Simulation summary

DFT (r2SCAN) predicts that Bi₄Ga₄CdTe in R3m, #160 has a calculated band gap of 0.00 eV.
LAK gives Mg4Pd2SnGe in P-6m2 a near-Fermi-level density of states (DOS, window half-width ≈ 0.2 eV) of 0.224 states/eV per atom.